formula	symmetry	system	experiment	functional	remark	result
Co<sub>4</sub>AuGa<sub>5</sub>	P4/mmm	-	-	DFT-PBEsol	-	electronic DOS in a window of about ±0.2 eV centered on the Fermi energy 0.560 states/eV per atom; highest spin moment of any atom 0.000 Bohr magnetons; near-E<sub>F</sub> spin polarization 17.70 %
A15 Ta<sub>3</sub>Sn	-	-	-	DFT-PBEsol	-	electronic DOS in a window of about ±0.2 eV centered on the Fermi energy 1.155 states/eV per atom
MnCo	Pm-3m	-	-	DFT-PBEsol	-	electronic DOS in a window of about ±0.2 eV centered on the Fermi energy 0.900 states/eV per atom; ⟨v<sub>F</sub>⟩ 3.222 10⁵ m/s; near-E<sub>F</sub> spin polarization 81.13 %; highest spin moment of any atom 2.732 Bohr magnetons
cobaltic fluoride	Pm-3m	-	CoF3 (rhombohedral VF3 type, R-3c): ordered moment = 4.4 μB (for Co, neutron diffraction)	LDA+U	-	electronic DOS in a window of about ±0.2 eV centered on the Fermi energy 0.614 states/eV per atom; ⟨v<sub>F</sub>⟩ 2.191 10⁵ m/s; near-E<sub>F</sub> spin polarization -99.82 %; highest spin moment of any atom 3.246 Bohr magnetons
Hf<sub>2</sub>Pt<sub>3</sub>Si<sub>4</sub>	P-3m1	-	-	AM05	-	electronic DOS in a window of about ±0.2 eV centered on the Fermi energy 0.377 states/eV per atom
CaCdAl<sub>4</sub>Ge<sub>2</sub>	R-3m	-	-	BEEF-vdW	-	electronic DOS in a window of about ±0.2 eV centered on the Fermi energy 0.226 states/eV per atom
Ag<sub>2</sub>S<sub>3</sub>	R-3m	-	-	DFT (LDA)	-	electronic DOS in a window of about ±0.2 eV centered on the Fermi energy 0.466 states/eV per atom
Nb<sub>3</sub>Co<sub>4</sub>Al	P4/mmm	-	-	DFT (LDA)	-	electronic DOS in a window of about ±0.2 eV centered on the Fermi energy 0.674 states/eV per atom
Ta<sub>2</sub>Mn<sub>3</sub>Co	R-3m	-	-	DFT-PBEsol	-	electronic DOS in a window of about ±0.2 eV centered on the Fermi energy 1.099 states/eV per atom
HfTi<sub>4</sub>N<sub>5</sub>	I4/mmm	+1.5% [110] uniaxial strain	-	DFT (r2SCAN)	-	electronic DOS in a window of about ±0.2 eV centered on the Fermi energy 0.420 states/eV per atom; strain energy per atom 3.631 meV atom⁻¹; stress along the uniaxial loading direction (positive for tension) 7.398 GPa
Ti<sub>3</sub>Si<sub>4</sub>Ge<sub>2</sub>	C2	-	-	SCAN+rVV10	-	electronic DOS in a window of about ±0.2 eV centered on the Fermi energy 0.389 states/eV per atom
BaSr<sub>2</sub>Hg<sub>4</sub>	Immm	(001)-plane biaxial strain: -3%	-	hybrid DFT (HSE06)	-	electronic DOS in a window of about ±0.2 eV centered on the Fermi energy 0.642 states/eV per atom; strain energy per atom 6.196 meV atom⁻¹; average of the two in-plane principal stresses (tension taken as positive) -1.042 GPa
CoPtAl<sub>2</sub>	P2<sub>1</sub>	+1.5% [100] uniaxial strain	-	DFT (r2SCAN)	-	electronic DOS in a window of about ±0.2 eV centered on the Fermi energy 0.230 states/eV per atom; near-E<sub>F</sub> spin polarization -16.56 %; highest spin moment of any atom 1.184 Bohr magnetons
Ta<sub>4</sub>Mo<sub>3</sub>	I4/mmm	-2% [100] uniaxial strain	-	r²SCAN-L	-	electronic DOS in a window of about ±0.2 eV centered on the Fermi energy 0.837 states/eV per atom; strain energy per atom 4.857 meV atom⁻¹; stress along the uniaxial loading direction (positive for tension) -5.026 GPa
La<sub>2</sub>Co<sub>2</sub>Ga	R-3m	at the lattice parameters of La<sub>2</sub>Co<sub>2</sub>Si	-	DFT (LDA)	-	electronic DOS in a window of about ±0.2 eV centered on the Fermi energy 1.114 states/eV per atom
Sc<sub>3</sub>NiZn<sub>2</sub>	P-3m1	at 3 GPa	-	DFT (r2SCAN)	-	electronic DOS in a window of about ±0.2 eV centered on the Fermi energy 0.632 states/eV per atom
TiFeIr<sub>6</sub>	P-6m2	-	-	DFT (LDA)	not the ground state	electronic DOS in a window of about ±0.2 eV centered on the Fermi energy 0.822 states/eV per atom; near-E<sub>F</sub> spin polarization 30.71 %; highest spin moment of any atom 2.079 Bohr magnetons
TaNiSi<sub>2</sub>	Cmcm	at the lattice parameters of ZrNiSi<sub>2</sub>	-	r²SCAN+rVV10	-	electronic DOS in a window of about ±0.2 eV centered on the Fermi energy 0.430 states/eV per atom
MgNi<sub>2</sub>Al	Fm-3m	-	-	DFT (r2SCAN)	-	electronic DOS in a window of about ±0.2 eV centered on the Fermi energy 0.561 states/eV per atom; ⟨v<sub>F</sub>⟩ 5.770 10⁵ m/s; shear modulus (VRH average) 60.30 GPa; polycrystalline Young's modulus (Hill) 157.7 GPa; total-energy difference E − E_P4/mmm 18.93 meV atom⁻¹; Hill-averaged Poisson ratio 0.307
SrNbPS<sub>2</sub>	P4/mmm	-	-	DFT (r2SCAN)	-	electronic DOS in a window of about ±0.2 eV centered on the Fermi energy 0.324 states/eV per atom
Sr2RhCoSi2	P-4m2	+2.4% biaxial strain in the (001) plane	-	TM	-	electronic DOS in a window of about ±0.2 eV centered on the Fermi energy 0.586 states/eV per atom
In<sub>3</sub>Al<sub>2</sub>Sb<sub>5</sub>	C2/m	-	-	DFT (r2SCAN)	-	electronic DOS in a window of about ±0.2 eV centered on the Fermi energy 0.546 states/eV per atom
Pu<sub>2</sub>Pd<sub>2</sub>In	P4/mbm	-	-	DFT (r2SCAN)	not the ground state	electronic DOS in a window of about ±0.2 eV centered on the Fermi energy 1.137 states/eV per atom; near-E<sub>F</sub> spin polarization 44.41 %; highest spin moment of any atom 4.894 Bohr magnetons
RePd5	Cmmm	+1.2% biaxial strain in the (001) plane	-	optPBE-vdW	-	electronic DOS in a window of about ±0.2 eV centered on the Fermi energy 0.992 states/eV per atom; strain energy per atom 3.337 meV atom⁻¹; average of the two in-plane principal stresses (tension taken as positive) 2.816 GPa
Ag	Im-3m	at 2.5 GPa	-	DFT-PBEsol	-	electronic DOS in a window of about ±0.2 eV centered on the Fermi energy 0.275 states/eV per atom; ⟨v<sub>F</sub>⟩ 13.85 10⁵ m/s
WSi	P2<sub>1</sub>3	-	-	hybrid DFT (HSE06)	-	electronic DOS in a window of about ±0.2 eV centered on the Fermi energy 0.386 states/eV per atom
MgSc<sub>2</sub>Ir	P4/mmm	+1% (110) biaxial strain, out-of-plane dimension fixed	-	HSE12s	-	electronic DOS in a window of about ±0.2 eV centered on the Fermi energy 0.353 states/eV per atom; ⟨v<sub>F</sub>⟩ 6.736 10⁵ m/s
TaVNi<sub>6</sub>	Pmm2	-	-	DFT (r2SCAN)	-	electronic DOS in a window of about ±0.2 eV centered on the Fermi energy 0.722 states/eV per atom
LaAgS	P4/nmm	-	-	mBEEF	-	electronic DOS in a window of about ±0.2 eV centered on the Fermi energy 0.149 states/eV per atom
TiNi<sub>3</sub>SiGe	P-6m2	-	-	rSCAN	-	electronic DOS in a window of about ±0.2 eV centered on the Fermi energy 0.669 states/eV per atom
HfMnRhCo	F-43m	-	-	r²SCAN+SOC	-	electronic DOS in a window of about ±0.2 eV centered on the Fermi energy 0.322 states/eV per atom; highest spin moment of any atom 3.852 Bohr magnetons; maximum absolute site-resolved orbital moment m<sub>orb</sub> 0.047 Bohr magnetons
InTiTe<sub>2</sub>	P4/mmm	-	-	SCAN	-	electronic DOS in a window of about ±0.2 eV centered on the Fermi energy 0.394 states/eV per atom; ⟨v<sub>F</sub>⟩ 6.326 10⁵ m/s; near-E<sub>F</sub> spin polarization 38.91 %; highest spin moment of any atom 1.622 Bohr magnetons